DFT results

optB88-vdW//rev-vdW-DF2 run on reaction TiCpCl3* → TiCpCl2* + Cl* on Si/Ti-terminated Ti5Si3(0001) (remark: this method puts whole depositions too far uphill; the program warned about an electronic state; an adsorbate's ring lies on the surface, and has nearly left its metal) finished: energy change of the surface reaction, each species adsorbed on its own = -2.40 eV